We ran hybrid DFT (HSE06) on H substituting for O in monoclinic ZrO2 (threefold-coordinated O site, -1 charge state) and found that its d(H–Zr) to the closest Zr atom is 2.05 Å, its radial force constant of the shortest H–Zr pair is 2.4 eV/Å², its separation of hydrogen from its 2nd nearest neighbouring zirconium atom is 2.13 Å, its H–Zr stretching force constant for the 2nd nearest Zr atom is 1.5 eV/Å², its H–Zr distance (3rd nearest Zr atom) is 2.16 Å and its spring constant for stretching between hydrogen and the 3rd closest zirconium atom is 0.8 eV/Å².